Computed values

DD-PBE0 on HSE06 geometries gives B on Mg's site in MgO (space group Fm-3m) (charge 0, spin 1/2, about C3v symmetry, nucleus: Mg with 6 O at 1.96 to 2.13 Å, 4.7 Å from the atom with the most spin, mean of 3 alike) (remark: the isotropic part lacks core polarization) a ²⁵Mg Fermi contact term a_iso of -2.65 MHz and a ²⁵Mg axial hyperfine parameter b (A∥ = a + 2b) of -0.17 MHz.

DD-PBE0 on HSE06 geometries gives B on Si's site next to Mg on Si's site in alpha-quartz SiO2 (space group P3221) (charge 0, spin 1/2, about C1 symmetry, nucleus: Mg with 4 O at 1.82 to 2.25 Å, part of the defect, 2.12 Å from the atom with the most spin) (remark: the isotropic part lacks core polarization) a ²⁵Mg Fermi contact term a_iso of 1.83 MHz and a ²⁵Mg axial hyperfine parameter b (A∥ = a + 2b) of -0.24 MHz.

r2SCAN on HSE06 geometries predicts that the H–Mg complex (Hᵢ–Mg_Al) in α-alumina (charge +2, spin 1, about C1 symmetry, nucleus: Mg with 6 O at 1.89 to 2.18 Å, part of the defect, 3.32 Å from the atom with the most spin) (remark: the isotropic part lacks core polarization) has a ²⁵Mg Fermi contact term a_iso of -0.04 MHz and a ²⁵Mg axial hyperfine parameter b (A∥ = a + 2b) of -0.08 MHz.